{"formula": "RhCl(PF3)* → Rh(PF3)* + Cl* on Rh(100)", "xc": "rev-vdW-DF2", "transition-state Rh–Cl bond length for the bond being broken [Å]": 3.29, "imaginary frequency of the transition state (magnitude, rigid slab) [cm^-1]": 31, "net Bader charge on the adsorbate in the activated complex [e]": -0.42, "ΔE_ZPE‡ for the forward reaction [eV]": -0.01}